Simulation summary

Crystal  Symmetry  Case  Method  Remark  Result
IrRhCoCu  P3m1  -  PET-OMat-S (machine-learned potential)  -  lowest zone-center optical phonon frequency (negative if imaginary) 78.29 cm^-1
Ga5N2PAs2  Cm  neutral As vacancy (site 2 of 2), 30-atom cell  BLYP  doubtful: the moment doesn't fit the electron count, so bands are partly filled on this k-mesh  theoretical ε(lowest unoccupied) − ε(highest occupied) 0.000 eV
Sc2Ni2Zn  Immm  (010) surface, 10.2 Å film  DFT (PBEsol)  -  DOS near E$_{F}$ (about ±0.2 eV) 0.845 states/eV per atom
RhZr$_{8}$  I4/mmm  -  HSE06 hybrid DFT  -  DOS near E$_{F}$ (about ±0.4 eV) 1.131 states/eV per atom
Rh3Ni  Pm-3m  Ag substituting for Ni, 1 in 8  r2SCAN meta-GGA  doubtful  total spin magnetic moment of the cell 19.63 Bohr magnetons
Ge$_{5}$Si$_{4}$Sn  R3m  aluminum atom occupying a silicon lattice site (site 1 of 4), 1 out of 16  r2SCAN meta-GGA  -  DOS near E$_{F}$ (about ±0.4 eV) 0.085 states/eV per atom
Cu$_{2}$HfSi$_{2}$(100)  I4/mmm  film thickness 3.7 Å  DFT (PBEsol)  -  work function 4.5 eV
Ti2AgAl3  Cmmm  (010) surface, 18.6 Å film  DFT-LDA  -  DOS near E$_{F}$ (about ±0.2 eV) 0.675 states/eV per atom
Co$_{3}$Ga$_{2}$Ge$_{2}$  C2/m  -  DFT (PBEsol)  doubtful: it relaxed to a cell whose proportions differ from the given one's by over 8%  volume 13 A^3/atom
MoW2Al3O12  C2/m  -  r2SCAN meta-GGA  doubtful: the cell and its end members may not have kept one structure  alloy formation enthalpy from the Cmmm parent compounds WAlO$_{4}$ and MoAlO$_{4}$ -23.36 meV per atom
Ba$_{2}$Bi$_{2}$SY$_{2}$(100)  I4/mmm  film thickness 10.3 Å  r2SCAN meta-GGA  -  DOS near E$_{F}$ (about ±0.2 eV) 0.955 states/eV per atom
Hf6FeSe2  P31m  P substituting for Se, 1 in 6  r2SCAN meta-GGA  -  lattice parameter a 7.461 angstrom; lattice constant c 3.450 angstrom; average bond length at the dopant site (9 nearest neighbors) 2.791 angstrom; ΔV$_{atom}$/V$_{atom}$ -0.657 %
CoFeZr$_{4}$  I422  neutral vacancy on the zirconium sublattice, 24-site supercell  DFT (PBEsol)  -  DOS near E$_{F}$ (about ±0.4 eV) 1.134 states/eV per atom
Cd$_{2}$Ge$_{2}$PSb$_{3}$  C2  -  DFT (PBEsol)  -  formation energy from the elements 0.0 eV/atom
GeMo$_{2}$Si$_{7}$W$_{2}$  Cm  neutral vacancy on the silicon sublattice (next to 2 Mo, 5 Si and 3 W), 36-site supercell  HSE06 hybrid DFT  -  DOS near E$_{F}$ (about ±0.4 eV) 0.271 states/eV per atom
CuPt$_{8}$Rh$_{11}$Ru$_{20}$  P3m1  -  r²SCAN+rVV10  -  DOS near E$_{F}$ (about ±0.4 eV) 1.105 states/eV per atom
Sb$_{3}$SnTe$_{4}$Y$_{8}$  R$\bar{3}$m  neutral antisite tellurium on the antimony sublattice, supercell size: 32 atoms, reference: pure elements  r2SCAN meta-GGA  -  formation energy -0.2 eV
Ni$_{8}$SbSn$_{2}$(001)  Immm  film thickness 16.4 Å  DFT-LDA  -  DOS near E$_{F}$ (about ±0.2 eV) 0.765 states/eV per atom
Ag$_{2}$Au  I4/mmm  -  r2SCAN meta-GGA  -  lattice parameter a 2.883 angstrom; lattice constant c 12.50 angstrom
SnTe$_{4}$Zr  Imma  -  HSEsol  -  theoretical band gap 0.0 eV
tetragonal spinel nickel chromite  -  -  PBEsol+DMFT  -  largest local d moment surviving at long times in the paramagnet 2.893 Bohr magnetons; largest instantaneous d-shell moment m$_{inst}$ 3.045 Bohr magnetons
F$_{5}$H$_{2}$K$_{2}$MnO  P2$_{1}$/m  neutral vacancy on the fluorine sublattice (next to 1 H and 1 Mn), 44-site supercell  revPBE0  not the ground state; doubtful: the result may owe much to the strain of another method's geometry  theoretical largest E$_{g}$ near the Fermi energy 1.386 eV; theoretical ε(lowest unoccupied) − ε(highest occupied) 1.227 eV
Cu$_{8}$GaY$_{3}$  Cm  silver atom occupying a copper lattice site (site 2 of 4), 1 out of 24  r2SCAN meta-GGA  -  DOS near E$_{F}$ (about ±0.4 eV) 0.510 states/eV per atom
F$_{4}$MnZn  P2$_{1}$/c  -  DFT (PBEsol)  not the ground state; without LO-TO splitting  top zone-centre optical mode 481 cm^-1
TiCoAl  Cmcm  (001) surface, 6.0 Å film  HSE06 hybrid DFT  -  work function 4.2 eV
InAlPSb  P3m1  (11-20) surface, 8.5 Å film  r²SCAN+D3(BJ)+SOC  doubtful: it includes the strain energy of another functional's geometry  surface energy 0.6 J/m2
CaMgCu  P21/c  -  r2SCAN meta-GGA  -  DOS near E$_{F}$ (about ±0.4 eV) 0.533 states/eV per atom
CaZnOS (calcium zinc oxysulfide)  P6$_{3}$mc  (11$\bar{2}$0) slab, film thickness 3.7 Å  SevenNet-l3i5 (machine-learned potential)  -  surface energy 0.6 J/m2
MgNiSc  P4/mmm  -  r2SCAN meta-GGA  -  volume 18 A^3/atom
Ag$_{12}$Au$_{3}$Cu  P4/mmm  palladium atom occupying a gold lattice site (site 1 of 2), 1 out of 6  r2SCAN meta-GGA  -  DOS near E$_{F}$ (about ±0.4 eV) 0.279 states/eV per atom
Ga$_{3}$InSSe$_{3}$  Pm  -  rev-vdW-DF2  -  hole conductivity effective mass (directional harmonic mean) 0.197 m₀; G$_{Hill}$ 17.10 GPa; VRH Young's modulus 42.84 GPa; Voigt-Reuss-Hill Poisson ratio ν$_{VRH}$ 0.253
Au$_{4}$Cu$_{2}$Zn$_{3}$(010)  C2/m  film thickness 7.6 Å  HISS  -  theoretical band gap 0.0 eV